| formula | system | theory | remark | result |
|---|---|---|---|---|
| zinc blende Al0.67Sc0.33N with Ti on 6.25% of the cation sites and compensating vacancies on 2.08% of the cation sites | stress-free, one quasi-random Al28Sc16Ti3N48 cell | r2SCAN+rVV10 | - | effective CN of Al 4.0; mean bond length around Al 1.910 angstrom; effective CN of Sc 4.0; mean bond length around Sc 2.074 angstrom; effective CN of Ti 3.9; mean bond length around Ti 1.912 angstrom |
| bridged organosilica glass (SiCOH) with 25% CH2 and 75% O bridges (simulated as Si32C16O48H32) | reaction Si-O + HBr → Si-Br + H-O of one molecule with one Si-O bond, at one 1.6 Å bond picked as typical, with the attacked Si bonded to 4 O, and the leaving O to 2 Si at an angle of 158° to the bond | r2SCAN+rVV10 | the glass is a bond-switching model | calculated E_LUMO − E_HOMO at Γ for the starting cell without the molecule 5.43 eV; calculated Γ–Γ gap of the periodic cell at the reactant-complex geometry 5.41 eV |